First-principles data

Sn3S2Se (space group P4/mmm)
functional: HSE06 hybrid DFT
remark: doubtful: it includes the strain energy of another functional's geometry
E_f: -0.34 eV per atom

CsRbIn2Br6 (space group Cm)
functional: DFT (PBEsol)
polycrystalline shear wave velocity: 0.884 km s⁻¹
elastic Debye temperature θD: 84.60 K

Sn7Si (space group R3m)
functional: GFN1-xTB (tight binding)
volume per atom: 32.5 Å³ per atom

Ba2Ga4Te3Se5 (space group Pm)
functional: DFT (PBEsol)
longitudinal wave velocity of the polycrystalline aggregate: 3.042 km s⁻¹
polycrystalline shear wave velocity: 1.721 km s⁻¹
elastic Debye temperature θD: 182.6 K

Zn5Hg3S8 (space group P3m1)
functional: DFT (PBEsol)
CBM effective mass: 0.09 m₀

CaMgIn (space group P4/nmm), at 3 GPa
functional: r2SCAN meta-GGA
remark: without LO-TO splitting
highest optical phonon frequency at Γ: 262 cm⁻¹

CsK2Au3Br6 (space group C2/m)
functional: r2SCAN meta-GGA
lattice parameter a: 9.367 Å
b: 16.21 Å
mass density: 3.679 g cm⁻³
average nearest-neighbour interatomic distance: 2.657 Å
lattice angle β of the conventional cell: 112.0 °

In3Al3NP5 (space group P3m1), uniaxial [1-100] strain of +0.5%
functional: DFT-LDA
E(ε) − E(0): 0.133 meV per atom
uniaxial normal stress (compression negative): 0.476 GPa